DFT-r2SCAN predicts that NiRu (Pmmn, #59) has a volume of 12 Å³ per atom. r2SCAN+rVV10 gives the (01-11) surface of AgSO3 (P321, #150) a surface energy of 0.4 J/m². DFT-PBEsol predicts that the (010) surface of CsBaAu3 (Cmcm, #63) has a work function of 1.2 eV. the study of adsorption in HSE06 (starting from r2SCAN's structures) predicts that the (001) surface of CoScCrO4 (P4122, #91) (slab: large) has an adsorption energy of CO by HSE06 of -0.66 eV.